Computed values

rev-vdW-DF2 gives N adatom overlayer on Rh(211) (1.07 nm² cell) (remark: the surface itself rearranges; may be far too high, as forms that rebuild the surface were set aside) a ΔEf per adsorbate at 15.0 nm^-2 vs. N2(g), mean of 0.47 eV.
DD-PBE0 on HSE06 geometries gives Co on Ga's site in InGaZnO4 (P2/m) (Ga and Zn ordered in rows, charge +1, spin 3/2, about Cs symmetry, nucleus: Zn with 4 O at 1.97 to 2.01 Å, 3.36 Å from the atom with the most spin, mean of 2 alike) (remark: the ground state is unsure) a net spin within the atom's Voronoi cell of 0.007 electrons.
r2SCAN gives an O atom (bonded to 3 In and 1 Ga; 3.69 Å from the defect) at an O vacancy holding two H (charge +2; as one H on metal and a hydroxyl; the missing O was bonded to 4 In; nearest metals In at 2.1 Å, In at 2.2 Å, In at 2.3 Å, In at 2.6 Å and In at 3.6 Å) in a-InGaO (In:Ga = 2:1) (remark: not checked against measurements; a learned potential made the glass; without the cell's charged background, about 0.2 eV higher per unit of positive charge; with the core hole its sign may differ) an O 1s binding energy shift in the initial-state approximation, relative to the O mean in the pristine film of 0.34 eV and a ΔEB(O 1s, initial state) with respect to the same site in the defect-free cell of 0.26 eV.
rev-vdW-DF2 on r2SCAN+rVV10 geometries predicts that the reaction Si-H + HF → Si-F + H2 of one molecule with one Si-H bond in amorphous hydrogenated silicon carbonitride (a-SiCN:H) containing 39 at.% hydrogen (Si36N22C28H54 model) (at one 1.49 Å bond picked as typical, with the attacked Si bonded to 1 H and 3 C, and the leaving H to 1 Si) (remark: not checked against measurements; the glass is a bond-switching model) has an initial-state energy (molecule next to the bond) referenced to the free gas and the bare glass of -0.34 eV.
RPBE ΔSCF on r2SCAN+rVV10 geometries gives a C atom (in C7H20NSi, which has no bond to the surface; bonded to 3 H and Si; C-Si 1.85 Å; one of 2 alike) of reacted SiMe3(NEt2) (turned into C7H20NSi (with H from the slab, with no bond to the surface)) on Ru(0001) with 1 ML of H in fcc sites (coverage 0.99 per nm²) (remark: its lab check passed, but had no case like this; other products may be lower; the hole is probably overscreened in this small cell; a charge-transfer final state, so the main line may lie higher) a binding energy of the C 1s photoemission line (zero at the Fermi level, calibrated using one measured line) of 285.47 eV.
HSE06 ΔSCF on r2SCAN+rVV10 geometries gives a surface Zr atom (bonded to 6 O, and to Cl of the adsorbate; 1.6 Å below the adsorbate-free surface's top heavy atom; one of 2 alike) beside the adsorbed product of the step O-H* + SiCl4 → O-SiCl3* + HCl on hydroxylated monoclinic ZrO2(-111), with 4.5 bridging OH per nm² (coverage 0.75 per nm²) (remark: its lab check passed, but had no case like this; the product may have lower forms; less sure for a transition metal in a compound) a Zr 3d5/2 core-level shift with respect to the substrate line of -0.01 eV.
harmonic transition-state theory on r2SCAN+rVV10//rev-vdW-DF2 predicts that HF(ads) → F(ads) + H(ads) on Mo(110) with 10.7 F atoms per nm² preadsorbed (1.12 nm² cell) (remark: the same calculation in rev-vdW-DF2 missed its lab check on clean surfaces' barriers; the layer has a lower arrangement that the search missed; the layer rearranges into a higher form than its reference, and a lower one may exist; any barrier to entering the layer is left out) has a common logarithm of the reaction probability per surface collision from the gas phase at 300 °C, layer blocking not included of -0.4.
scalar-relativistic LDA predicts that an isolated pair of neutral Cu and Cs atoms (lowest electronic state found, classical scattering by the repulsive part of the potential, by centre-of-mass energy) (remark: not checked against measurements) has a σm at 100 eV of 4.36 Å², a σm at 300 eV of 2.80 Å², a σm at 1000 eV of 1.59 Å² and a σm at 3000 eV of 0.841 Å².
B2GP-PLYP-D3(BJ)//ωB97X-D3(BJ) gives the gas-phase dissociative electron attachment e⁻ + InMe3(CO) → InMe2(CO)⁻ + CH3 (remark: not checked against measurements) a thermodynamic threshold (T = 0 K) of 1.49 eV.
HSE06 on r2SCAN geometries gives an O atom (bonded to 2 In and 1 Zn; 1.67 Å from the defect) at interstitial H (charge -1; as a hydroxyl; nearest metals Zn at 2.5 Å, Zn at 2.5 Å, Zn at 2.6 Å, In at 2.6 Å and In at 2.6 Å) in amorphous In-Zn oxide (In:Zn = 1:1) (remark: such values missed their lab check; a learned potential made the glass; metals trap two of the electrons, and in HSE06 such forms are almost never as stable as charge +1) a ¹⁷O C_Q of 4.06 MHz.
ωB97M-V//ωB97X-D3(BJ) predicts that the gas-phase reaction Ru(dmbd)(CO)2 + C6H5OH → RuH(OC6H5)(dmbd)(CO)2 (second reactant: a molecular model of a phenolic hydroxyl; surface modeled: an oxidised carbon mask, or a resist; dmbd: 2,3-dimethylbutadiene) has an Eckart transmission coefficient for the highest-energy transition state at 100 °C of 2.4, an Eckart transmission coefficient for the highest-energy transition state at 200 °C of 1.7, an Eckart transmission coefficient for the highest-energy transition state at 300 °C of 1.4 and an Eckart transmission coefficient for the highest-energy transition state at 400 °C of 1.3.
BEEF-vdW on rev-vdW-DF2 geometries gives an ordered monolayer of the thiol C12H10S (R-SH → RS* + ½ H2, R = biphenyl-4-yl) on Ag(111) (clean surface) (remark: not checked against measurements; without the metal adatoms that real thiolates bind; a small difference, which magnifies errors) a grafting energy per additional molecule between grafting densities of 3.47 and 3.97 nm⁻² (negative = favourable) of -0.7 eV and a grafting energy per additional molecule between grafting densities of 3.97 and 4.63 nm⁻² (negative = favourable) of 0.0 eV.
PBE0-D3(BJ)//ωB97X-D3(BJ) predicts that dissociative electron attachment to gas-phase MoOCl3 yielding MoCl3⁻ + O (remark: not checked against measurements) has a thermodynamic threshold (T = 0 K) of 3.43 eV.
r2SCAN+rVV10 gives H2 adsorbed on Ge(100)-(2×1), with one Cl on each dimer atom (coverage 0.78 per nm², intact) (remark: not checked against measurements) an energy of adsorption, negative when adsorption is favorable of -0.04 eV.
r2SCAN gives F on O's site in amorphous In-Ga oxide (In:Ga = 1:5) (charge -1, as a fluoride ion, with two electrons trapped near it, with F bonded to Ga at 2.04 Å, Ga at 2.08 Å, In at 2.29 Å) (remark: a learned potential made the glass) an ω_max of the defect (harmonic, host fixed) of 373 cm^-1 and a net atomic charge of that F from Bader analysis of -0.81 e.
ωB97M-V//r2SCAN+rVV10 gives AlMe2Cl adsorbed on a free monolayer of MoS2, with one top S in 16 missing (coverage 0.72 per nm², intact) (remark: not checked against measurements) an adsorption energy relative to ½ [AlMe2Cl]2 of -0.08 eV.
PBE0-D3(BJ)//ωB97X-D3(BJ) gives gaseous NbCl3⁻ (quartet, anion of: niobium trichloride) (remark: the doublet is spin-contaminated, so the true gap may differ much) a relative electronic energy of the doublet state (quartet = 0) of 0.55 eV.
dielectric-dependent range-separated hybrid r2SCAN gives Ni interstitial inside the layer of free-standing monolayer 1T-SnS2 (remark: the same atoms are lower as another defect; a charge between them is left out, and may be lower; such values missed their lab check) a charge-state transition level (2+/0) referenced to the VBM of 1.14 eV, a charge-state transition level (2+/0) under the CBM of 2.44 eV and an ε(+2/0) − E_vac of -6.88 eV.
RPBE on rescaled rev-vdW-DF2 geometries gives Ni_Mo in Mo3Si(110) (Si-terminated, site depth 2.4 Å) (remark: the same calculation in rev-vdW-DF2 missed its lab check on pure metals) a ΔE_subst with ferromagnetic Ni(s) as source and Mo(s) as sink of 0.65 eV and an energy of the impurity at this site relative to the same kind of site 4.1 Å deep (negative means more stable here) of -0.43 eV.
r2SCAN with HSE06 band edges gives an Al-for-Hf substitution in hafnon (HfSiO4) (with the pure elements as reservoirs) (remark: not checked against measurements) an E_form (EF at midgap) of 4.08 eV and a most stable charge state with the Fermi level at midgap of -1 e.
PBEsol gives rock-salt MgO with 4 Be for Mg in 16 formula units (one quasi-random cell, (111) film clamped to the lattice of NbN, space group P1, pseudocubic axes a ≤ b ≤ c) (remark: the same calculation in PBEsol on the r2SCAN+rVV10 structure missed its lab check; the rock-salt cell is probably only metastable; the rock-salt cell is far from its ideal form; for one orientation of the dopants) an optical dielectric constant ε_opt (E ∥ a) of 3.02, a high-frequency relative permittivity ε∞ in the b direction of 3.05 and an ε∞ along c of 3.13.
LAK on r2SCAN geometries predicts that an O atom (bonded to 3 Ga; 3.51 Å from the defect) at an O vacancy holding two H (charge 0; as two H on metals; the missing O was bonded to 4 Ga; nearest metals Ga at 1.8 Å, Ga at 2.1 Å, Ga at 2.2 Å, Ga at 2.3 Å and Ga at 3.2 Å) in amorphous Ga2O3 (remark: such values missed their lab check; a learned potential made the glass) has a ¹⁷O C_Q of 6.67 MHz.
r2SCAN+rVV10 predicts that an S atom (bonded to 2 H, and to Co of the surface) of intact adsorbed H2S on bare CoSi2(111) slab whose topmost trilayer is Si–Co–Si (coverage 0.91 per nm²) (remark: at best metastable, as a reacted form is lower) has a r(S-H) of 1.36 Å, a S–Co bond length to the surface of 2.24 Å and a height h above the top non-H atom of the adsorbate-free slab of 1.9 Å.
HSE06-D3(BJ)//r2SCAN+rVV10 gives the reaction N-H* + Ru(C6H6)(chd) → N-Ru(C6H6)(chd·H)* (Ru(C6H6)(chd) = (benzene)(1,3-cyclohexadiene)ruthenium) on non-crystalline Si3N4 with 4.3 surface NH2 and 4.3 surface NH per square nanometer (1.16 nm² cell) (remark: r2SCAN+rVV10 missed its lab check on barriers; a lower path may exist; its edge-sharing tetrahedra may be unusually reactive; one patch of a glass that a learned potential made; other bonds change too; the slab has a lower form) a barrier height measured from the adsorbed state of 1.98 eV and a TS energy relative to separated reactants of 0.95 eV.